According to r2SCAN, Mo at the Σ9 (114)[1-10] symmetric tilt grain boundary in fcc Ir (substituted for Ir, areal solute concentration 3.19 atoms/nm²) (remark: a lower structure may exist) has a shortest Mo-Ir distance of 2.64 Å, a shortest Mo-Mo distance of 2.72 Å, a Bader charge of the Mo solute of 1.07 e and an expansion normal to the boundary, relative to the clean one of 0.00 Å.